Within B2GP-PLYP-D3(BJ)//ωB97X-D3(BJ), the gas-phase dissociative electron attachment e⁻ + MgF2 → MgF + F⁻ (remark: not checked against measurements) is found to have a thermochemical reaction threshold ΔE(0 K) of 2.57 eV.
Within ωB97M-V//ωB97X-D3(BJ), the gas-phase dissociative electron attachment e⁻ + SiCl3(dmae) → SiCl2(dmae) + Cl⁻ (dmae: 2-dimethylaminoethoxo) (remark: not checked against measurements) is found to have a thermochemical reaction threshold ΔE(0 K) of 1.02 eV.
dissociative electron attachment to gas-phase TaCl2(NH2) yielding Cl⁻ and TaCl(NH2) was studied in B2GP-PLYP-D3(BJ)//ωB97X-D3(BJ) (remark: not checked against measurements; a ground state's spin is unsure), where its thermochemical reaction threshold ΔE(0 K) equals 1.45 eV.
Within ωB97M-V//ωB97X-D3(BJ), the gas-phase dissociative electron attachment e⁻ + LaBr2(NH2) → LaBr2 + NH2⁻ (remark: not checked against measurements) is found to have a thermochemical reaction threshold ΔE(0 K) of 3.68 eV.
Within CCSD(T)//ωB97X-D3(BJ), the WF3⁻ + NH2 channel of dissociative attachment to WF3(NH2) in the gas phase (remark: not checked against measurements) is found to have a thermochemical reaction threshold ΔE(0 K) of 2.51 eV.
Within CCSD(T)//ωB97X-D3(BJ), the CoBr⁻ + CO channel of dissociative attachment to CoBr(CO) in the gas phase (remark: not checked against measurements; a ground state's spin is unsure) is found to have a thermochemical reaction threshold ΔE(0 K) of 0.38 eV.
the gas-phase dissociative ionization e⁻ + GeH3(NEt2) → GeH2(NEt2) + H⁺ + 2 e⁻ was studied in PBE0-D3(BJ)//ωB97X-D3(BJ) (remark: not checked against measurements), where its thermochemical reaction threshold ΔE(0 K) equals 16.82 eV.
the gas-phase dissociative electron attachment e⁻ + iPrCp → C8H10⁻ (SMILES CC(C)C1=CC=C[C]1) + H (parent molecule: isopropylcyclopentadienyl radical) was studied in CCSD(T)//ωB97X-D3(BJ) (remark: not checked against measurements), where its thermochemical reaction threshold ΔE(0 K) equals 3.11 eV.
the gas-phase dissociative ionization e⁻ + AuMe(CO) → AuMe⁺ + CO + 2 e⁻ was studied in PBE0-D3(BJ)//ωB97X-D3(BJ) (remark: not checked against measurements), where its thermochemical reaction threshold ΔE(0 K) equals 10.91 eV.
the gas-phase ion-pair formation e⁻ + CF3CHFCHF2 → CHF2CHCF3⁺ (rearranged) + F⁻ + e⁻ (parent molecule: 1,1,1,2,3,3-hexafluoropropane) was studied in B2GP-PLYP-D3(BJ)//ωB97X-D3(BJ) (remark: not checked against measurements), where its thermochemical reaction threshold ΔE(0 K) equals 10.33 eV.
the gas-phase ion-pair formation e⁻ + InMe2Cl → InMeCl⁺ + CH3⁻ + e⁻ was studied in r2SCAN-D4//ωB97X-D3(BJ) (remark: not checked against measurements), where its thermochemical reaction threshold ΔE(0 K) equals 9.54 eV.
Within CCSD(T)//ωB97X-D3(BJ), the reaction AlF(OH)(g) + e⁻ → AlF(g) + OH⁺(g) + 2e⁻ (remark: not checked against measurements) is found to have a thermochemical reaction threshold ΔE(0 K) of 16.22 eV.